CuAu(101)/BeAl₂O₄(100) interface; r2SCAN+rVV10 with HSE06 band edges; electron barrier height 5.46 eV
D019 ZrNi₃ (space group P6₃/mmc, no. 194); r2SCAN+rVV10; work of adhesion to Zn(0001) (r2SCAN+rVV10) 3.01 J/m²; interfacial energy γ with the zinc (0001) surface calculated using r2SCAN+rVV10 0.06 J/m²; wetting ratio with the zinc (0001) surface calculated using r2SCAN with the rVV10 van der Waals correction 2.53